Task: estimate the HSE06 on r²SCAN+rVV10 geometries result for rs-GaN with 8.33 cation% Er (fully relaxed, single Ga44Er4N48 SQS) (remark: not checked against measurements; 4f levels left out).
Answer: highest occupied level relative to that of the wurtzite phase, aligned at the anions 0.37 eV and CBO with respect to the wurtzite phase (anion-aligned, positive if higher than in wurtzite) -1.01 eV

Task: estimate the HSE06 on r²SCAN+rVV10 geometries result for rock salt Al0.67Sc0.33N with Mg on 18.8% of the cation sites and compensating vacancies on 6.25% of the N sites (stress-free, one quasi-random Al23Sc16Mg9N45 cell) (remark: not checked against measurements).
Answer: highest occupied level relative to that of the wurtzite phase, aligned at the anions 0.34 eV and CBO with respect to the wurtzite phase (anion-aligned, positive if higher than in wurtzite) 0.00 eV

Task: estimate the HSE06 on r²SCAN+rVV10 geometries result for GaN in the flat-layer P6_3/mmc-type hexagonal structure (planarity imposed), with Sr on 12.5% and Ti on 12.5% of cation sites (fully relaxed, single Ga36Sr6Ti6N48 SQS) (remark: not checked against measurements).
Answer: highest occupied level relative to that of the wurtzite phase, aligned at the anions -0.09 eV and CBO with respect to the wurtzite phase (anion-aligned, positive if higher than in wurtzite) -0.11 eV

Task: estimate the HSE06 on r²SCAN+rVV10 geometries result for h-BN-like GaN with 41.7% Lu substitution on the cation sublattice, layers constrained to be planar (fully relaxed, single Ga28Lu20N48 SQS) (remark: not checked against measurements).
Answer: highest occupied level relative to that of the wurtzite phase, aligned at the anions 0.88 eV and CBO with respect to the wurtzite phase (anion-aligned, positive if higher than in wurtzite) -0.05 eV

Q: What does HSE06 on r²SCAN+rVV10 geometries give for Al0.75Sc0.25N in the flat-layer P6_3/mmc-type hexagonal structure (planarity imposed), with Ca on 2.08% and Zr on 2.08% of cation sites (fully relaxed, single Al34Sc12ZrCaN48 SQS) (remark: not checked against measurements)?
A: The highest occupied level relative to that of the wurtzite phase, aligned at the anions is 1.15 eV and the CBO with respect to the wurtzite phase (anion-aligned, positive if higher than in wurtzite) is -0.48 eV.

Q: What does HSE06 on r²SCAN+rVV10 geometries give for rs-AlN with 4.17 cation% Y (fully relaxed, single Al46Y2N48 SQS) (remark: not checked against measurements)?
A: The highest occupied level relative to that of the wurtzite phase, aligned at the anions is 0.90 eV and the CBO with respect to the wurtzite phase (anion-aligned, positive if higher than in wurtzite) is 0.78 eV.

Q: What does HSE06 on r²SCAN+rVV10 geometries give for rs-AlN with 4.17 cation% Gd (fully relaxed, single Al46Gd2N48 SQS) (remark: not checked against measurements; 4f levels left out)?
A: The highest occupied level relative to that of the wurtzite phase, aligned at the anions is 0.84 eV and the CBO with respect to the wurtzite phase (anion-aligned, positive if higher than in wurtzite) is 0.65 eV.

Q: What does HSE06 on r²SCAN+rVV10 geometries give for Dy-doped zinc-blende AlN (4.17% of cations replaced) (fully relaxed, single Al46Dy2N48 SQS) (remark: not checked against measurements; 4f levels left out)?
A: The highest occupied level relative to that of the wurtzite phase, aligned at the anions is 0.00 eV and the CBO with respect to the wurtzite phase (anion-aligned, positive if higher than in wurtzite) is -1.02 eV.

Task: estimate the HSE06 on r²SCAN+rVV10 geometries result for layered hexagonal (flat-constrained) Al0.75Sc0.25N anion-doped with O on 6.25% of anion sites and charge-compensated by vacancies on 2.08% of cation sites (fully relaxed, single Al35Sc12N45O3 SQS) (remark: not checked against measurements).
Answer: highest occupied level relative to that of the wurtzite phase, aligned at the anions 0.99 eV and CBO with respect to the wurtzite phase (anion-aligned, positive if higher than in wurtzite) -0.26 eV

Q: What does HSE06 on r²SCAN+rVV10 geometries give for Gd-doped zinc-blende GaN (50% of cations replaced) (fully relaxed, single Ga24Gd24N48 SQS) (remark: not checked against measurements; 4f levels left out)?
A: The highest occupied level relative to that of the wurtzite phase, aligned at the anions is 0.00 eV and the CBO with respect to the wurtzite phase (anion-aligned, positive if higher than in wurtzite) is -0.16 eV.

Q: What does HSE06 on r²SCAN+rVV10 geometries give for h-BN-like GaN with 33.3% Lu substitution on the cation sublattice, layers constrained to be planar (fully relaxed, single Ga32Lu16N48 SQS) (remark: not checked against measurements)?
A: The highest occupied level relative to that of the wurtzite phase, aligned at the anions is 0.88 eV and the CBO with respect to the wurtzite phase (anion-aligned, positive if higher than in wurtzite) is -0.06 eV.

Task: estimate the HSE06 on r²SCAN+rVV10 geometries result for Sc-doped zinc-blende AlN (8.33% of cations replaced) (fully relaxed, single Al44Sc4N48 SQS) (remark: not checked against measurements).
Answer: highest occupied level relative to that of the wurtzite phase, aligned at the anions -0.24 eV and CBO with respect to the wurtzite phase (anion-aligned, positive if higher than in wurtzite) -1.23 eV

Task: estimate the HSE06 on r²SCAN+rVV10 geometries result for ZnO:Mg (layered hexagonal, planarity enforced, 50% of all cation sites, alternate (0001) planes doped) (Zn24Mg24O48 supercell, zero stress) (remark: not checked against measurements).
Answer: highest occupied level relative to that of the wurtzite phase, aligned at the anions 0.63 eV and CBO with respect to the wurtzite phase (anion-aligned, positive if higher than in wurtzite) 0.08 eV

Task: estimate the HSE06 on r²SCAN+rVV10 geometries result for rock salt ZnO (relaxed lattice, no epitaxial constraint) (remark: not checked against measurements).
Answer: highest occupied level relative to that of the wurtzite phase, aligned at the anions -0.05 eV and CBO with respect to the wurtzite phase (anion-aligned, positive if higher than in wurtzite) 0.23 eV

Task: estimate the HSE06 on r²SCAN+rVV10 geometries result for zinc blende AlN with Si on 12.5% of the cation sites and compensating vacancies on 4.17% of the cation sites (stress-free, one quasi-random Al40Si6N48 cell) (remark: not checked against measurements).
Answer: highest occupied level relative to that of the wurtzite phase, aligned at the anions -0.03 eV and CBO with respect to the wurtzite phase (anion-aligned, positive if higher than in wurtzite) -1.19 eV

Task: estimate the HSE06 on r²SCAN+rVV10 geometries result for h-BN-like Ga0.75Sc0.25N with 4.17% La substitution on the cation sublattice, layers constrained to be planar (fully relaxed, single Ga34Sc12La2N48 SQS) (remark: not checked against measurements).
Answer: highest occupied level relative to that of the wurtzite phase, aligned at the anions 0.70 eV and CBO with respect to the wurtzite phase (anion-aligned, positive if higher than in wurtzite) -0.19 eV

Q: What does HSE06 on r²SCAN+rVV10 geometries give for layered hexagonal (held flat) AlN with Sc on 50% of the cation sites (stress-free, one quasi-random Al24Sc24N48 cell) (remark: not checked against measurements)?
A: The highest occupied level relative to that of the wurtzite phase, aligned at the anions is 0.91 eV and the CBO with respect to the wurtzite phase (anion-aligned, positive if higher than in wurtzite) is -0.49 eV.

Task: estimate the HSE06 on r²SCAN+rVV10 geometries result for lithium and zirconium co-doped zinc blende GaN, 4.17 at.% Li and 8.33 at.% Zr on the cation sublattice (fully relaxed, single Ga42Zr4Li2N48 SQS) (remark: not checked against measurements).
Answer: highest occupied level relative to that of the wurtzite phase, aligned at the anions 0.09 eV and CBO with respect to the wurtzite phase (anion-aligned, positive if higher than in wurtzite) -0.24 eV

Task: estimate the HSE06 on r²SCAN+rVV10 geometries result for 25 cation% Mg-doped layered hexagonal ZnO (buckling suppressed, dopants filling complete columns parallel to c) (Zn36Mg12O48 supercell, zero stress) (remark: not checked against measurements).
Answer: highest occupied level relative to that of the wurtzite phase, aligned at the anions 0.27 eV and CBO with respect to the wurtzite phase (anion-aligned, positive if higher than in wurtzite) 0.09 eV

Q: What does HSE06 on r²SCAN+rVV10 geometries give for rs-Ga0.75Sc0.25N with 2.08 cation% In (fully relaxed, single Ga35Sc12InN48 SQS) (remark: not checked against measurements)?
A: The highest occupied level relative to that of the wurtzite phase, aligned at the anions is 0.55 eV and the CBO with respect to the wurtzite phase (anion-aligned, positive if higher than in wurtzite) is -0.33 eV.

Task: estimate the HSE06 on r²SCAN+rVV10 geometries result for rock salt AlN with In on 33.3% of the cation sites (stress-free, one quasi-random Al32In16N48 cell) (remark: not checked against measurements).
Answer: highest occupied level relative to that of the wurtzite phase, aligned at the anions 0.58 eV and CBO with respect to the wurtzite phase (anion-aligned, positive if higher than in wurtzite) 1.14 eV

Q: What does HSE06 on r²SCAN+rVV10 geometries give for Al0.67Sc0.33N in the flat-layer P6_3/mmc-type hexagonal structure (planarity imposed), with Mg on 8.33% and Ti on 8.33% of cation sites (fully relaxed, single Al24Sc16Ti4Mg4N48 SQS) (remark: not checked against measurements)?
A: The highest occupied level relative to that of the wurtzite phase, aligned at the anions is 0.83 eV and the CBO with respect to the wurtzite phase (anion-aligned, positive if higher than in wurtzite) is -0.39 eV.

Q: What does HSE06 on r²SCAN+rVV10 geometries give for GaN, layered hexagonal, buckling suppressed by constraint, Ti dopant on 12.5% and compensating V_cation on 4.17% of cation sites (fully relaxed, single Ga40Ti6N48 SQS) (remark: not checked against measurements)?
A: The highest occupied level relative to that of the wurtzite phase, aligned at the anions is -0.14 eV and the CBO with respect to the wurtzite phase (anion-aligned, positive if higher than in wurtzite) is -0.25 eV.

Q: What does HSE06 on r²SCAN+rVV10 geometries give for AlN in the flat-layer P6_3/mmc-type hexagonal structure (planarity imposed), with Mg on 12.5% and Hf on 12.5% of cation sites (fully relaxed, single Al36Mg6Hf6N48 SQS) (remark: not checked against measurements)?
A: The highest occupied level relative to that of the wurtzite phase, aligned at the anions is 0.45 eV and the CBO with respect to the wurtzite phase (anion-aligned, positive if higher than in wurtzite) is 0.15 eV.